Calculated properties

Q: What does PBE0-D3(BJ)//ωB97X-D3(BJ) give for the gas-phase dissociation MoCp2(NH2)2 → MoCp(NH2)2 + Cp (remark: not checked against measurements; a ground state's spin is unsure)?
A: The bond dissociation energy at 0 K is 2.25 eV.